{"compound": "Al substituting for Hf at the 180° domain wall on (010) in ferroelectric orthorhombic (Pca2_1) HfO₂", "system": "with the tetragonal pattern kept and the polar layers in register, at -1% biaxial strain across the polar axis, charge -1, defect at (0, 0, 0) of the non-polar parent's cell, one defect per 53 Å² of wall, wall moving with oxygen staying in its cation tetrahedron", "method": "r²SCAN+rVV10", "remark": "not checked against measurements; the wall slides freely from some places; uncorrected for its images' field, which can attract the wall", "highest overall energy barrier for domain-wall motion past the defect in the easier direction [eV]": 0.452, "highest overall energy barrier for domain-wall motion past the defect in the harder direction [eV]": 0.452}